formula  space group  case  theory  lowest optical phonon at the zone centre (negative if imaginary) [cm⁻¹]
Hf2TiC2N  P3m1  -  MACE-MPA-0 (machine-learned potential)  108.8
Sb2S3  Pnma  -0.75% [010] uniaxial strain  CHGNet 0.3.0+D3(BJ) (machine-learned potential)  11.14